{"formula": "HfTiAg2", "sg": "Cmm2, #35", "xc": "PBEsol", "theoretical bandgap energy [eV]": 0.00}
{"formula": "Zr4GaSnN2", "sg": "P-6m2, #187", "case": "neutral Zr self-interstitial (Zr_i), 32-atom cell", "xc": "r2SCAN", "maximum atomic displacement in the host lattice [Å]": 1.871}
{"formula": "CoGa2Al6", "sg": "Immm, #71", "xc": "MACE-MPA-0 (machine-learned potential)", "atomic volume [Å³ per atom]": 17.1}
{"formula": "Nb2VSi2", "sg": "P4/mbm, #127", "xc": "HSE06", "near-Fermi-level density of states (DOS, window half-width ≈ 0.2 eV) [states/eV per atom]": 0.461}
{"formula": "Nb5Te4", "sg": "I4/m", "case": "Cd substituting for Nb (12-fold site), 1 in 15", "xc": "r2SCAN", "a-axis lattice constant [Å]": 10.45, "unit-cell parameter c [Å]": 3.650, "average nearest-neighbor distance at the 12-coordinate dopant site [Å]": 3.050, "relative change in volume per atom [%]": -0.427}
{"formula": "Ru3CoNi2Al6", "sg": "I4/mmm", "case": "neutral Ru-on-Al antisite (8-fold site), 24-atom cell, from the pure elements", "xc": "LDA", "remark": "doubtful: it includes the strain energy of another functional's geometry", "E_f [eV]": 2.85}
{"formula": "TaWS4", "sg": "R3m, #160", "case": "neutral Ta antisite on the W site (TaW), 24-atom cell, from the pure elements", "xc": "r2SCAN+D3(BJ)", "E_f [eV]": -0.93}
{"formula": "Sn5Ge2Si3", "sg": "Imm2, #44", "case": "neutral Ge vacancy (VGe) (site 1 of 2), 30-atom cell", "xc": "PBEsol", "near-Fermi-level density of states (DOS, window half-width ≈ 0.4 eV) [states/eV per atom]": 0.248}
{"formula": "Hf4Nb2TiC7", "sg": "Imm2", "case": "Ta substituting for Nb (site 1 of 2), 1 in 4", "xc": "PBEsol", "near-Fermi-level density of states (DOS, window half-width ≈ 0.4 eV) [states/eV per atom]": 0.249}
{"formula": "Ta2NbRu3GeSi2", "sg": "Amm2, #38", "xc": "r2SCAN", "atomic volume [Å³ per atom]": 14.9}
{"formula": "RaGa2Br6", "sg": "R3, #146", "case": "free-standing 2D crystal, 1 layer", "xc": "r2SCAN+D3(BJ)", "cleavage energy [J/m2]": 0.14}
{"formula": "IrCo9", "sg": "P-6m2", "case": "Ni substituting for Co (site 4 of 5), 2.78% Ni", "xc": "PBEsol", "near-Fermi-level density of states (DOS, window half-width ≈ 0.4 eV) [states/eV per atom]": 1.050, "spin polarisation of the electronic states near the Fermi level [%]": -32.68, "net spin magnetic moment per cell [μB]": 56.78, "largest local spin magnetic moment μ_spin [μB]": 1.670}